HSE06 (partly with r2SCAN force constants) + T-matrix and Boltzmann transport gives B on N's site in beta-Si3N4 (P63/m) (2c (on the threefold axis) N site, neutral, B relaxed off the site, averaged over directions) (remark: the same calculation in r2SCAN missed its lab check; this method makes the pure crystal's conductivity far too high) a lattice thermal conductivity at 300 K (1e17 defects/cm³) of 204 W/(m K), a lattice thermal conductivity at 300 K (1e18 defects/cm³) of 203 W/(m K), a lattice thermal conductivity at 300 K (1e19 defects/cm³) of 190 W/(m K), a lattice thermal conductivity at 300 K (1e20 defects/cm³) of 133 W/(m K) and a lattice thermal conductivity at 300 K (1e21 defects/cm³) of 64.2 W/(m K).
PBEsol gives polar orthorhombic (Pca21) ZrO2 with Ca on 3.12% of the cation sites and compensating vacancies on 1.56% of the O sites ((001) film at +3% biaxial strain, one quasi-random Zr31CaO63 cell, lowest unconstrained path found for polarization reversal in 32 formula units) (remark: not checked against measurements; the path passes a structure below both polar states; its saddle is one of uniform reversal) a switching barrier of 7.2 meV per formula unit.
PBE0-D3(BJ)//ωB97X-D3(BJ) predicts that dissociative electron attachment to gas-phase MoF₄Cl₂ yielding F⁻ and MoF₃Cl₂ (remark: not checked against measurements) has a thermochemical threshold energy at 0 K of -0.09 eV.
rev-vdW-DF2 gives the reaction N(CH3)2* → CH3NCH2* + H* on Si-terminated NiSi2(111) (remark: this method missed its lab check) an activation barrier from the adsorbed reactant of 0.97 eV.
harmonic transition-state theory on RPBE//rev-vdW-DF2 gives the reaction RuCp2* → Ru(Cp)* + (Cp)* on Ru(10-11) (remark: the saddle is mainly another motion than the bond's breaking) a log10 of the backward rate constant in s⁻¹ (300 °C, per site at unit coverages) of -18.8 and a log10 of the reaction probability per collision from the gas (300 °C) of -16.5.
PBEsol + a Boltzmann size-effect model gives YIr₂Si₂ (I4/mmm, No. 139) (no grain boundaries, completely diffuse surface scattering, orientation average) (remark: not checked against measurements; its bulk resistivity comes from a calculation that missed its lab check) a thin-film resistivity at 295 K (5 nm thick) of 37.7 μΩ cm, a thin-film resistivity at 295 K (10 nm thick) of 29.0 μΩ cm, a thin-film resistivity at 295 K (20 nm thick) of 24.2 μΩ cm and a thin-film resistivity at 295 K (50 nm thick) of 21.4 μΩ cm.
HSE06 on r2SCAN geometries gives an O atom (neighbours Ga at 1.91 Å (which has 4 O), Ga at 1.94 Å (5 O), Ga at 1.96 Å (4 O); 2.39 Å from the defect) at an O vacancy (charge +1; the missing O was bonded to 2 Ga; nearest metals Ga at 1.7 Å, Ga at 1.9 Å, Ga at 3.0 Å, Ga at 3.5 Å and Ga at 3.6 Å) in amorphous Ga2O3 (remark: a learned potential made the glass; this form is never the stable one in HSE06) a net s spin on the atom (in its PAW sphere) of 0.004 electrons and a net p spin on the atom (in its PAW sphere) of 0.062 electrons.
PBEsol gives the band of the O-H stretch of OH bonded to two Al (the higher in wavenumber of 2 such; 3 modes per cell) at the reacting site before the step O-H* + SiMe3Cl → O-SiMe3* + HCl on hydroxyl-covered (0001) face of alpha-Al₂O₃ with 15.3 bridged OH groups/nm² (A_cell = 1.4 nm²) (remark: such values missed their lab check in r2SCAN+rVV10) a harmonic wavenumber (intensity-weighted mean) of 3757 cm-1.